Simulation summary

| Crystal | System | Theory | Remark | Stable charge state q at EF = EV (amorphous ZrO2) [e] | Equilibrium charge state at EF = EC in a-ZrO2 [e] |
|---|---|---|---|---|---|
| O vacancy near the amorphous ZrO2/amorphous Al2O3 interface | z = 5.2 Å into a-Al2O3 (z = 0 at interface 2), bonding neighbors: 3 Al | TASK | one site in one model; shallow levels aren't counted; a lower structure may be missing | 2 | 0.00 |